First-principles data

| compound | system | functional | remark | mean length of the stretching bonds [Å] |
|---|---|---|---|---|
| amorphous SiO2 with a surface OH density of 4.1 nm⁻² | band of the Si-O stretch of OH bonded to Si (mixed with the motion of the slab's own bonds; the lower in wavenumber of 2 such; 2 modes per cell) at the reacting site after the step O-H* + SiH3(NiPr2) → O-SiH3* + HNiPr2, cell covering 1.5 square nanometres | DFT (PBEsol) | one small patch, and a learned potential made the glass; the product may have lower forms | 1.640 |